Computed values

Mn2Ga3AlO8 (space group R-3m) (element: Al) was studied in harmonic phonons (r2SCAN+U, with PBEsol+U's Born charges), where its 1D u_rms(Al) at 0 K (r2SCAN+U) equals 0.0434 Å and its 1D u_rms(Al) at 298 K (r2SCAN+U) equals 0.064 Å.